Simulation summary

Formula, Space group, System, Method, Remark, Result
interstitial Ga in amorphous Ta75Si25, -, "relaxed from the largest voids, site-averaged", PBEsol on r²SCAN geometries, not checked against measurements; a learned potential made the glass, solution energy (against bulk Ga) 0.80 eV
hydroxylated α-quartz SiO2(0001) (9.7 geminal OH/nm²), -, "surface O atom (bonded to Si, and to In of the adsorbate; accepting an H bond from O; level with the adsorbate-free surface's top heavy atom) beside the adsorbed product of the step O-H* + InMe3 → O-InMe2* + CH4, adsorption density 0.70 nm⁻²", r²SCAN on r²SCAN+rVV10 geometries, the product may have lower forms, "Bader charge of O (ground state) -1.50 e; Bader charge of O (with the core hole, counting its charge) -0.86 e"
reaction SiH3CH3* → CH3* + SiH3* on Ni-terminated δ-Ni2Si(100) (axes b < a < c) precovered with 7.6 CH3 per nm², -, supercell area of 1.05 nm², optB88-vdW//rev-vdW-DF2, "not checked against measurements; the layer rearranges into a higher form than its reference, and a lower one may exist; the search may have missed a lower arrangement of the layer", reaction energy (each species adsorbed separately) 1.48 eV
amorphous HfO2 surface with an F coverage of 6.7 nm⁻², -, "ligand transfer F* + SiCl3(CH3) → Cl* + SiFCl2(CH3), which hands Cl to a top Hf atom (originally bonded to 5 F and 1 O), 1.19 nm² supercell", r²SCAN+rVV10, "this method missed its lab check on barriers; one patch of a glass that a learned potential made; the barrier may be largely the molecule's release from another site; the surface is metastable, as it has a lower form", "activation barrier (from the adsorbed state) 0.85 eV; transition-state energy (relative to the separated reactants) 0.07 eV; reverse barrier (from the adsorbed products) 0.83 eV; overall barrier (largest rise from any state to a later one, desorption included) 0.85 eV"
interstitial Ag in amorphous TiO2, -, "net charge +1, mean of the cells", RPA on r²SCAN's orbitals, not checked against measurements; a learned potential made the glass; a lower path may be missing; from 1 of 3 cells, change from r2SCAN in the barrier to migrate 10 Å from its lowest site 0.11 eV
rutile TiO2, P42/mnm, "Ru on Ti's site, net spin 1 μB at charge +3 and 2 μB at charge +2", HISS, depends on the cell's size; such values missed their lab check, "relaxation energy (charge +3, from the geometry of charge +2) 0.75 eV; Huang Rhys factor (charge +3, from the geometry of charge +2) 22; effective phonon energy (charge +3, along the +3/+2 configuration coordinate) 26 meV; relaxation energy (charge +2, from the geometry of charge +3) 0.96 eV; Huang Rhys factor (charge +2, from the geometry of charge +3) 28; effective phonon energy (charge +2, along the +3/+2 configuration coordinate) 28 meV"
wurtzite GaN, P63mc, "Mn on Ga's site next to Si on Ga's site, in its lowest form at each charge", DFT (r2SCAN), not checked against measurements, lowest principal value of the elastic dipole (positive if it expands the crystal) (charge 0) -2.8 eV; middle principal value of the elastic dipole (positive if it expands the crystal) (charge 0) -2.4 eV; highest principal value of the elastic dipole (positive if it expands the crystal) (charge 0) -0.9 eV
hydroxylated (0001)-oriented α-Al2O3 slab with 5.1 singly coordinated and 5.1 bridging OH groups per nm², -, "O atom (bonded to H and C, and to Al of the surface; donating an H bond to O) of intact adsorbed EtOH, adsorption density 0.73 nm⁻²", r²SCAN on r²SCAN+rVV10 geometries, a bond of the surface opens, "Bader charge of O (ground state) -1.31 e; Bader charge of O (with the core hole, counting its charge) -0.81 e; adsorbate's gain of Bader electrons with the core hole (which overstates the charge transfer) 0.15"
"aqueous conversion of [Fe(C4H2O4)(H2O)4]⁺ (octahedral, sextet, ligand bound by 2 carboxyl O) to [Fe(C4H3O4)(OH)(H2O)4]⁺ (octahedral, sextet, ligand bound by 1 carboxyl O, protonated at carboxyl O)", -, "balanced by liquid water; ligand, in any protonation state: maleate", r²SCAN-D4/SMD//B3LYP-D4 with no outer waters, not checked against measurements, standard Gibbs energy change at 25 °C 1.9 kJ/mol
Al3Hf, I4/mmm, "unsupported Ø 1.28 nm nanowire with [110] axial orientation, made, D0_22, 42-atom repeat unit (Al31Hf11), T = 300 K, axial transport", PBEsol on rescaled r²SCAN geometries, not checked against measurements, ballistic conductance 6.12 G₀; ballistic conductance per cross-sectional area 0.369 ×10¹⁵ S/m²; ratio to the bulk's ballistic conductance per area 0.799; ratio to the bulk's conductivity (at the same constant relaxation time) 0.328
a-HfO2-coated a-In2O3, -, O atom (bonded to 2 In at 2.11 to 2.16 Å and 2 Hf at 2.20 to 2.25 Å; 2.4 Å from the defect's centre; 0.2 Å into the amorphous In2O3 from the interface) at an O vacancy (charge 0; 1.3 Å into the amorphous In2O3 from the interface) in a stack, HSE06 ΔSCF, atoms' shifts narrowly missed their lab check; one small model of the interface, core-level O 1s binding-energy shift (relative to the mean line inside the amorphous In2O3 without the defect) 0.42 eV
reaction Ir(MeCp)(chd)* → Ir(cyclo[CH2CHCHCHCHCH])(MeCp)* + H* on Ir(211) precovered with 7.7 CO per nm², -, "1.82 nm² cell, chd: 1,3-cyclohexadiene", harmonic transition-state theory on RPBE//rev-vdW-DF2, "any barrier to entering the layer is left out; may be too fast, as any rise to the separated fragments isn't counted", "log10 of the reaction probability per collision from the gas (300 °C, if the layer doesn't block it) -39.7"